Simulation summary

When the (010) face of orthorhombic NbWMo2 (Cmm2) (9.1 Å thick layer) is calculated with DFT-PBEsol, the density of states within about 0.2 eV of the Fermi level is 0.800 states/eV per atom.

When a (010)-oriented film of FeB (iron monoboride) (approximately 7 Å thick, with Mn on the outermost Fe sites) is calculated with DFT-r2SCAN, the density of states within about 0.2 eV of the Fermi level is 0.429 states/eV per atom, the spin polarisation near the Fermi level is -50.27 % and the largest spin moment on one atom is 2.897 μB.

We ran DFT-PBE on the (101) face of ThCr2Si2-type barium iron arsenide (3.8 Å thick layer) (remark: doubtful) and found that its density of states within about 0.2 eV of the Fermi level is 1.015 states/eV per atom.

When the (110) face of orthorhombic FeCoNi2B2 (Fmm2) (5.4 Å thick layer) is calculated with DFT-PBE, the density of states within about 0.2 eV of the Fermi level is 0.856 states/eV per atom, the spin polarisation near the Fermi level is -45.11 % and the largest spin moment on one atom is 2.623 μB.

When the (111) face of fcc copper (8.2 Å thick layer) is calculated with LDA (VWN), the density of states within about 0.2 eV of the Fermi level is 0.330 states/eV per atom.

When the (010) face of hexagonal TiTaSi2 (P-6m2) (4.4 Å thick layer) is calculated with vdW-DF-cx, the density of states within about 0.2 eV of the Fermi level is 0.924 states/eV per atom.

When the (100) face of FeB-type hafnium monosilicide (3.4 Å thick layer) is calculated with DFT-r2SCAN, the density of states within about 0.2 eV of the Fermi level is 0.732 states/eV per atom.

We ran DFT-PBEsol on a (100)-oriented film of Li2VO2F (lithium vanadium oxyfluoride) (slab thickness of about 9 Å, indexed in the ordered cell, V atoms nearest the surface replaced with Ni) and found that its density of states within about 0.2 eV of the Fermi level is 0.327 states/eV per atom and its spin polarisation near the Fermi level is -0.46 %.

When a two-dimensional structure of rhombohedral PbSi3C3Sn (R3m) (2L) is calculated with rev-vdW-DF2, the density of states within about 0.2 eV of the Fermi level is 0.230 states/eV per atom.

When the (010) face of monoclinic Ga3Sn (Cm) (10.5 Å thick layer) is calculated with DFT-PBE, the density of states within about 0.2 eV of the Fermi level is 0.245 states/eV per atom.

When RuIr2 (P-3m1) is calculated with PW91, the density of states within about 0.2 eV of the Fermi level is 0.922 states/eV per atom and the mean Fermi velocity is 6.315 10⁵ m/s.

We ran rev-vdW-DF2 on a two-dimensional structure of monoclinic Fe2VSe4 (C2/m) (2L) and found that its density of states within about 0.2 eV of the Fermi level is 0.678 states/eV per atom, its spin polarisation near the Fermi level is -9.17 % and its largest spin moment on one atom is 2.325 μB.

When rhombohedral Ti2CN (R-3m) is calculated with DFT-PBEsol, the density of states within about 0.2 eV of the Fermi level is 0.325 states/eV per atom and the mean Fermi velocity is 6.098 10⁵ m/s.

We ran DFT-PBEsol on the (010) face of orthorhombic PtNiSi2 (Pmc21) (5.8 Å thick layer) (remark: doubtful) and found that its density of states within about 0.2 eV of the Fermi level is 0.632 states/eV per atom.

When a (0001) film of Ti (about 9 Å thick, with Ag for the outermost Ti) is calculated with WC, the density of states within about 0.2 eV of the Fermi level is 1.061 states/eV per atom.

When the (100) surface of CoNiGeSi (P21) (13.7 Å film) is calculated with DFT-PBEsol, the density of states within about 0.2 eV of the Fermi level is 0.458 states/eV per atom.

We ran rev-vdW-DF2 on alpha-SnO (P4/nmm) and found that its density of states within about 0.2 eV of the Fermi level is 0.034 states/eV per atom.

We ran PBEsol+D3 on the (111) face of cubic AuGa2 (Fm-3m) (7.0 Å thick layer) and found that its density of states within about 0.2 eV of the Fermi level is 0.402 states/eV per atom.

We ran DFT (LDA) on the (010) face of orthorhombic HfZrWN3 (Imm2) (6.7 Å thick layer) and found that its density of states within about 0.2 eV of the Fermi level is 0.500 states/eV per atom.

When a (100)-oriented film of WMoSi4 (film thickness ca. 8 Å, Miller indices {001} in the underlying tetragonal lattice, Ge substitution at the outermost Si positions) is calculated with SCAN, the density of states within about 0.2 eV of the Fermi level is 0.424 states/eV per atom.

We ran RPBE on the (001) surface of orthorhombic NiGe (Pnma) (8.6 Å film) and found that its density of states within about 0.2 eV of the Fermi level is 0.483 states/eV per atom.

When a (11-20) film of VB2 (about 8 Å thick) is calculated with DFT-r2SCAN, the density of states within about 0.2 eV of the Fermi level is 0.325 states/eV per atom.

When GeSi2C2Sn (P3m1) is calculated with PBE+D3(BJ), the density of states within about 0.2 eV of the Fermi level is 0.119 states/eV per atom.

We ran r2SCAN+rVV10 on the (001) surface of ScB12 (Fm-3m) (11.1 Å film) and found that its density of states within about 0.2 eV of the Fermi level is 0.146 states/eV per atom.

We ran DFT-PBEsol on the (10-10) surface of CoNi2Si6 (P-3m1) (13.1 Å film) and found that its density of states within about 0.2 eV of the Fermi level is 0.278 states/eV per atom.

When the (100) surface of PtPdGeSi (Pmn21) (7.2 Å film) is calculated with DFT-PBEsol, the density of states within about 0.2 eV of the Fermi level is 0.435 states/eV per atom.

When the (010) surface of PdNiGaAs (Pmn21) (5.6 Å film) is calculated with r2SCAN+rVV10 (remark: doubtful), the density of states within about 0.2 eV of the Fermi level is 0.425 states/eV per atom.

When the (010) face of orthorhombic TaMo5 (Cmmm) (13.5 Å thick layer) is calculated with DFT-PBE (remark: doubtful), the density of states within about 0.2 eV of the Fermi level is 0.748 states/eV per atom.

When a (111)-oriented film of Ag3Zn (film thickness ~9 Å) is calculated with DFT-PBEsol (remark: doubtful), the density of states within about 0.2 eV of the Fermi level is 0.341 states/eV per atom.

We ran DFT-PBEsol on the (10-10) face of trigonal Cr3NiSb4 (P-3m1) (10.3 Å thick layer) and found that its density of states within about 0.2 eV of the Fermi level is 0.613 states/eV per atom, its spin polarisation near the Fermi level is 7.56 % and its largest spin moment on one atom is 3.073 μB.

We ran DFT (LDA) on CuInAl (F-43m) and found that its density of states within about 0.2 eV of the Fermi level is 0.332 states/eV per atom and its mean Fermi velocity is 11.75 10⁵ m/s.

When the (10-10) face of L11 PtCu (5.5 Å thick layer) is calculated with DFT-PBE, the density of states within about 0.2 eV of the Fermi level is 0.824 states/eV per atom.